Calculations on rhombohedral AlB₄N₃P₂ in R3m with DFT (r2SCAN) yield a lattice parameter along the a axis of 2.961 Å, a c-axis lattice parameter of 36.08 Å, a crystal density of 3.167 g cm⁻³, an average nearest-neighbor distance ⟨dNN⟩ of 1.720 Å, a d_min(B–first shell) of 1.533 Å and a longest B–neighbour distance in the first coordination sphere of 1.952 Å.

Calculations on monoclinic WMoSe₄ in Cm (4 GPa) with rVV10 (remark: without LO-TO splitting) yield an ω_max(Γ) of 325 cm^-1.